Formula & Case & Method & Work function change on adsorption [eV] \\
\hline
acetic acid adsorbed on bare Al(111) & coverage 0.91 per nm², intact & r²SCAN+rVV10 & -0.35 \\